HfC [Fm-3m, no. 225], interstitial Ga diffusion
functional: optB86b-vdW on r²SCAN geometries
remark: not checked against measurements
migration barrier (in all three dimensions): 1.85 eV
solution energy at the highest saddle (against bulk Ga): 8.91 eV

NbC [Fm-3m, no. 225], Ta diffusion via vacancies, on Nb's site, paired with a vacancy of Nb
functional: DFT-r2SCAN
remark: not checked against measurements; activation energies built on it missed their lab check
migration barrier (in all three dimensions): 5.16 eV
top of the highest hop in which the guest moves (above the lowest guest-vacancy pair): 5.16 eV

NbN [P-6m2], K migration by the vacancy mechanism, on Nb's site, paired with a vacancy of Nb
functional: PBEsol on r²SCAN geometries
remark: not checked against measurements; a structure wasn't relaxed in its final electronic state; activation energies built on it missed their lab check
migration barrier (within the (001) plane): 3.12 eV
upper bound on the migration barrier (in all three dimensions): 3.43 eV
top of the highest hop in which the guest moves (above the lowest guest-vacancy pair): 0.37 eV

diffusion of the pair of substitutional B and a vacancy on Si sites in bulk fluorite CoSi2
functional: RPBE
remark: not checked against measurements
migration barrier: 1.35 eV

MoN [Pnma, no. 62], Li diffusion via vacancies, on Mo's site, paired with a vacancy of Mo, axes b < c < a
functional: optB86b-vdW on r²SCAN geometries
remark: not checked against measurements; the perfect host can distort, which makes this less sure; a structure wasn't relaxed in its final electronic state; activation energies built on it missed their lab check
migration barrier (along [010]): 2.58 eV
upper bound on the migration barrier (within the (100) plane): 2.77 eV
upper bound on the migration barrier (in all three dimensions): 3.45 eV
top of the highest hop in which the guest moves (above the lowest guest-vacancy pair): 0.92 eV

diffusion of the interstitial B along the Σ5 (210)[001] symmetric tilt grain boundary in CsCl-type RuAl
functional: DFT-PBEsol
remark: not checked against measurements
migration barrier (along [001]): 0.89 eV
migration barrier (along [1-20]): 2.70 eV
migration barrier in the easiest direction minus the bulk's: -0.48 eV
migration barrier in the easiest direction minus the bulk's, plus the segregation energy: -1.83 eV

Pd2Si [P-62m, no. 189], Au diffusion via vacancies, on Pd's site, paired with a vacancy of Pd
functional: PBEsol on r²SCAN geometries
remark: not checked against measurements; activation energies built on it missed their lab check
migration barrier (along [001]): 1.12 eV
upper bound on the migration barrier (in all three dimensions): 1.34 eV
top of the highest hop in which the guest moves (above the lowest guest-vacancy pair): 0.96 eV

Ta2AlC [P63/mmc], Cd migration by the vacancy mechanism, on Al's site, paired with a vacancy of Al
functional: RPBE on r²SCAN geometries
remark: not checked against measurements; activation energies built on it missed their lab check
migration barrier (within the (001) plane): 0.66 eV
top of the highest hop in which the guest moves (above the lowest guest-vacancy pair): 0.54 eV

ZrB2 [P6/mmm, no. 191], interstitial Cr diffusion
functional: PBEsol on r²SCAN geometries
remark: not checked against measurements
migration barrier (in all three dimensions): 0.88 eV
energy of the true interstitial above the lowest form, where it takes a host atom's site: 0.04 eV
migration barrier as a true interstitial, never resting on a host atom's site: 0.83 eV

RhSi [Pnma, no. 62], interstitial Sn diffusion, axes b < a < c
functional: PBEsol on r²SCAN geometries
remark: not checked against measurements
migration barrier (along [010]): 2.43 eV
migration barrier (within the (100) plane): 2.52 eV
migration barrier (in all three dimensions): 2.60 eV
solution energy at the highest saddle (against bulk Sn): 5.97 eV

diffusion of the pair of substitutional Cl and a vacancy on Al sites along the Σ5 (310)[001] symmetric tilt grain boundary in L12 Al3Sc
functional: DFT-r2SCAN
remark: not checked against measurements; may depend on the cell's width
migration barrier (along [1-30]): 2.35 eV
migration barrier in the easiest direction minus the bulk's: -0.04 eV
migration barrier in the easiest direction minus the bulk's, plus the segregation energy: -2.51 eV

diffusion of the pair of substitutional Ti and a vacancy on Rh sites along the Σ5 (310)[001] symmetric tilt grain boundary in CsCl-type RhAl
functional: RPBE
remark: not checked against measurements
migration barrier (along [001]): 1.32 eV